Calculations on Zn8N4H3F (space group C222, orthorhombic) with r²SCAN (remark: doubtful: the cell and its end members may not have kept one structure) yield an energy of mixing from Zn2NF and Zn2NH in the I41/amd structure of -8.424 meV/atom.
Calculations on Zn8N4HF3 (space group C222, orthorhombic) with r²SCANh (remark: doubtful: it includes the strain energy of another functional's geometry) yield an energy of mixing from Zn2NF and Zn2NH in the I41/amd structure of -3.996 meV/atom.